Simulation summary

| Crystal | Case | Theory | Result |
|---|---|---|---|
| gaseous TiCl3(NHtBu) | - | PBE0-D3(BJ) | dipole moment 4.00 D; HOMO energy -7.84 eV; calculated HOMO-LUMO gap 4.94 eV; zero-point energy 373.1 kJ/mol; standard entropy at 298 K 481 J/(mol K); harmonic wavenumber of the strongest infrared band 1238 cm-1 |
| gaseous MoO2(acac) | name: (acetylacetonato)dioxomolybdenum | ωB97M-V without VV10//ωB97X-D3(BJ) | dipole moment 7.82 D |
| gaseous Al(CH3CH(CH2)CH3)2F | - | PBE0-D3(BJ) | dipole moment 2.10 D; HOMO energy -7.18 eV; calculated HOMO-LUMO gap 6.77 eV; zero-point energy 642.9 kJ/mol; standard entropy at 298 K 494 J/(mol K) |
| gaseous Pt(NH2)2Cl2(CO)2 | - | ωB97X-D3(BJ) | dipole moment 1.33 D |
| gaseous TeH(OSiMe3) | name: hydrido(trimethylsiloxo)tellurium | ωB97M-V without VV10//ωB97X-D3(BJ) | dipole moment 1.07 D |
| gaseous SnH3(SMe) | name: trihydrido(methanethiolato)tin | ωB97M-V without VV10//ωB97X-D3(BJ) | dipole moment 1.42 D |
| gaseous MoO(SiH3)(OH)Br2 | - | ωB97X-D3(BJ) | dipole moment 1.37 D |
| gaseous W(CH3N(CH3)NH)Cl5 | - | ωB97X-D3(BJ) | dipole moment 8.76 D |
| gaseous CuCl(NCMe) | name: (acetonitrile)chlorocopper | ωB97M-V without VV10//ωB97X-D3(BJ) | dipole moment 11.59 D |
| gaseous TiF4(PH3) | - | PBE0-D3(BJ) | dipole moment 3.85 D; HOMO energy -8.94 eV; calculated HOMO-LUMO gap 6.38 eV; zero-point energy 93.7 kJ/mol; standard entropy at 298 K 396 J/(mol K); harmonic wavenumber of the strongest infrared band 776 cm-1 |
| gaseous SiCl(CH3)2(N(CH3)2) | - | ωB97X-D3(BJ) | dipole moment 2.15 D |
| gaseous GaMe3(AsH3) | - | PBE0-D3(BJ) | dipole moment 2.28 D; HOMO energy -7.09 eV; calculated HOMO-LUMO gap 6.46 eV; zero-point energy 342.5 kJ/mol; standard entropy at 298 K 451 J/(mol K); harmonic wavenumber of the strongest infrared band 737 cm-1 |
| gaseous Ir(C8H8)(C5H5) (C8H8 has SMILES C1=CC=CC=CC=C1) | from the crystal with space group P21/c, 4 formula units per primitive cell, hypothetical packing copied from the Co analogue | rev-vdW-DF2 | dipole moment 1.43 D; mean Ir-C bond length 2.201 Å |
| neutral Cr atom interacting with a neutral In atom in vacuum | lowest-lying state found, taken as positive with the positive pole at In | scalar-relativistic r2SCAN | dipole moment (0.6 Å apart) 0.10 D; dipole moment (0.7 Å apart) -2.33 D; dipole moment (0.8 Å apart) -2.41 D; dipole moment (0.9 Å apart) -2.90 D; dipole moment (1 Å apart) 0.24 D; dipole moment (1.1 Å apart) -0.80 D |
| neutral H atom interacting with a neutral Ni atom in vacuum | lowest-lying state found, taken as positive with the positive pole at Ni | scalar-relativistic r2SCAN | dipole moment (0.05 Å apart) 0.35 D; dipole moment (0.07 Å apart) 0.42 D; dipole moment (0.1 Å apart) 0.42 D; dipole moment (0.125 Å apart) 0.42 D; dipole moment (0.15 Å apart) 0.44 D; dipole moment (0.2 Å apart) 0.51 D |
| gaseous MoCp2(NH2)2 | name: diamidobis(cyclopentadienyl)molybdenum | ωB97M-V without VV10//ωB97X-D3(BJ) | dipole moment 2.63 D |